Simulation summary

Within HSE03+SOC, Hf3TaSiGe in No. 40 (remark: doubtful: it includes the strain energy of another functional's geometry) is found to have a relative energy E_rel (reference: C2 ordering) of -1.310 meV per atom. Within PET-MAD-S 1.6 (machine-learned potential), YScN2 in No. 166 is found to have a relative energy E_rel (reference: C2 ordering) of -6.238 meV per atom. Within BLYP, ordered LiAlSe0.5S1.5 in No. 42 (P1 ordering, 67% unlike pairs) (remark: doubtful: it includes the strain energy of another functional's geometry) is found to have a relative energy E_rel (reference: C2 ordering) of 25.55 meV per atom. Cu2ZnSnSe2Te2 in No. 1 (P1 ordering, 67% unlike pairs) was studied in DFT (PBEsol), where its relative energy E_rel (reference: C2 ordering) equals -3.069 meV per atom. Within HSE06 hybrid DFT, Zn2Cd2S2SeTe in Aem2 (remark: doubtful: it includes the strain energy of another functional's geometry) is found to have a relative energy E_rel (reference: C2 ordering) of 6.941 meV per atom. Ag2Al2STe3 in P1 (P1 order with 50% unlike pairs) was studied in DFT-LDA (remark: doubtful: it includes the strain energy of another functional's geometry), where its relative energy E_rel (reference: C2 ordering) equals 1.096 meV per atom. Within PET-MAD-S 1.6 (machine-learned potential), ordered ZnSiP0.5SbAs0.5 in No. 1 (P1 ordering, 67% unlike pairs) is found to have a relative energy E_rel (reference: C2 ordering) of -21.26 meV per atom. As2SO2 in No. 1 (P1 ordering, 67% unlike pairs) was studied in rev-vdW-DF2 (remark: doubtful: it relaxed to a cell whose proportions differ from the given one's by over 8%), where its relative energy E_rel (reference: C2 ordering) equals -8.578 meV per atom.